First-principles data

Formula & Symmetry & Functional & Result \\
\hline
CrSe2 & P-3m1 & r2SCAN+U+rVV10 & layer exfoliation energy 29.8 meV/Å^2; E_exf (no vdW term) 12.7 meV/Å^2 \\
CrGeTe3 & R-3 & r2SCAN+rVV10 & layer exfoliation energy 18.29 meV/Å^2 \\
Nb2NiSe4 & P-3m1 & r2SCAN+rVV10 & layer exfoliation energy 26.0 meV/Å^2; E_exf (no vdW term) 5.61 meV/Å^2 \\
β-GaTe & - & r2SCAN+D3 & layer exfoliation energy 15.5 meV/Å^2 \\